Computed values

Formula, Theory, Remark, Step-down hop rate per path at 25 °C [s⁻¹], Step-down hop rate per path at 100 °C [s⁻¹], Step-down hop rate per path at 250 °C [s⁻¹], Step-down hop rate per path at 400 °C [s⁻¹]
one Bi adatom at the triangular-microfaceted B step of the Al(111) surface, transition-state theory on r²SCAN+rVV10, this method missed its lab check on barriers, 160000, 3.9e+06, 1.5e+08, 1.1e+09